Simulation summary

Ba2SrY3Ag3Sn3 (Imm2), +2% biaxial strain in the (100) plane, other dimensions held; r2SCAN; DOS near E_F (about ±0.4 eV): 0.527 states/eV per atom; elastic strain energy: 6.791 meV/atom; avg. in-plane stress (+ = tension): 1.776 GPa
plutonium monosilicide (F-43m); LDA (remark: not the ground state); DOS near E_F (about ±0.2 eV): 5.478 states/eV per atom; Fermi-surface average of v_F: 0.727 10⁵ m/s; spin polarization around the Fermi energy: 81.96 %; maximum spin magnetic moment on a single atom: 4.870 μB
LiNaS₄Sc₂ (P3m1), under an applied pressure of 8 GPa; HSE06; a-axis lattice constant: 3.589 Å; cell parameter along the c axis: 24.70 Å; mass density: 2.990 g/cc; average nearest-neighbor distance: 2.550 Å; shortest Sc–X distance (X in the first shell): 2.522 Å; longest Sc–X distance (X = first-shell neighbor): 2.535 Å
Ca₄SSb₂ (I-42d), +0.5% isotropic strain within the (001) plane; SevenNet-0 (machine-learned potential); V/N: 29.1 Å^3/atom
CdPb₄S₅ (I4); r2SCAN; formation enthalpy: -0.67 eV atom⁻¹
AgCs₄Li₃Te₈Ti₂ (C2), -1% isotropic strain within the (001) plane; PET-OMat-S (machine-learned potential); V/N: 37.4 Å^3/atom
PbS₇Zn₆ (R3m); BEEF-vdW (remark: doubtful: it includes the strain energy of another functional's geometry); formation enthalpy: -0.77 eV atom⁻¹
In₅SSb₃ (P6₃/mcm); PET-OMAD-S (machine-learned potential); formation enthalpy: -0.05 eV atom⁻¹